Calculated properties

We ran DFT (r2SCAN) on Hf3Zr4N7 (space group C2/m) ((100) in-plane biaxial strain of +3%) and found that its density of states within about 0.4 eV of the Fermi level is 0.325 states/eV per atom.